DFT results

ThRhSb [F-43m], (110) surface, ending in ThRhSb over ThRhSb, from the bulk band edges; r2SCAN+rVV10; electron affinity χ 2.96 eV
Ge5Si11 [P1], (010) surface, ending in Ge over Si and Si and, on the other side, ending in Ge over Si and Ge; DFT-r2SCAN; mean surface excess energy per unit area 1.49 J/m^2; mean direction-averaged surface stress (tensile positive) 1.6 N/m
lutetium monosilicate (Lu₂SiO₅) [#14], (001) surface, O-terminated, with a half layer of Lu₂Si₂O₂, O, O and O beneath; DFT-r2SCAN; surface energy per unit area 1.10 J/m^2
ZrMoP [#189], (101̄0) surface, Zr-terminated, with P beneath; DFT-r2SCAN; scalar surface stress ½ Tr f (positive if tensile) 1.7 N/m